First-principles data

We ran DD-PBE0 on HSE06 geometries on Cd on Ga's site next to In on Ga's site in wurtzite GaN in P63mc (charge 0, spin 1/2, about Cs symmetry, nucleus: Ga with 4 N at 1.93 to 1.95 Å, 1.94 Å from the atom with the most spin) (remark: the isotropic part lacks core polarization) and found that its A_iso(⁶⁹Ga) is -67.0 MHz and its axial hyperfine coupling constant b of ⁶⁹Ga (with A∥ = a + 2b) is -0.90 MHz.